[r2SCAN] SnReTe₄ (No. 10): calculated energy gap = 0.00 eV
[PW91] Pb₂ZrTiO₆ (No. 99): formation energy = -2.49 eV per atom
[HSEsol] orthorhombic CsPbBr₃, uniaxial [100] strain of -1%: calculated energy gap = 3.63 eV
[PBEsol] Ba₂MnCdO₄ (No. 123), +2.4% biaxial strain parallel to (001): atomic volume = 17.5 A^3/atom
[PBEsol] PtNi₅Si₃ (No. 38): ρ = 9.145 g/cm^3, mean NN distance = 2.285 Å, lattice parameter a = 3.073 Å, lattice parameter b = 10.72 Å, c-axis length = 6.317 Å, average distance from the Ni site to its first coordination shell = 2.501 Å
[PET-OMat-S (machine-learned potential)] Ru₂Cu₅Al₅ (No. 146): atomic volume = 13.5 A^3/atom
[PBE] GaInN2 (C2/m): ρ = 7.484 g/cm^3, mean NN distance = 2.100 Å, lattice parameter a = 16.72 Å, lattice parameter b = 3.196 Å, c-axis length = 5.592 Å, conventional-cell β = 108.7 deg
[r2SCAN] SbB₅N₆ (No. 156): DOS near E_F (about ±0.4 eV) = 0.136 states/eV per atom